Computed values

Calculations on a substitutional Ge impurity at the O site (Ge_O) in rock-salt CaO (Fm-3m) (1 of 27 replaced) with r2SCAN meta-GGA yield a ΔE_sub of 10.7 eV.
Calculations on a substitutional S impurity at the O site (S_O) in cubic CuRh2O4 (1 of 16 replaced) with GGA-PBEsol (remark: doubtful: the cells may be in different spin or electronic states, so their differences needn't come from the stated change) yield a ΔE_sub of 0.9 eV.
With DFT-LDA, we obtain for Hg substituting for Al in YCu2Al3 (P6/mmm) (1 in 18) (remark: doubtful: it includes the strain energy of another functional's geometry) a ΔE_sub of 0.3 eV.
With WC, we obtain for a substitutional Si impurity at the Ga site (Si_Ga) in La3Ga (P63/mmc) (1 of 6 replaced) (remark: doubtful: it includes the strain energy of another functional's geometry) a ΔE_sub of -0.2 eV.